GGA-PBE gives KNbO3 (P4mm) (+0.8% uniaxial strain along [100]) a strain energy of 0.716 meV atom⁻¹ and a uniaxial stress (tension positive) of 2.160 GPa.
r2SCAN+rVV10 predicts that a sheet of WReSe4 (+1.2% biaxial strain in its plane) has a work function φ of 4.98 eV.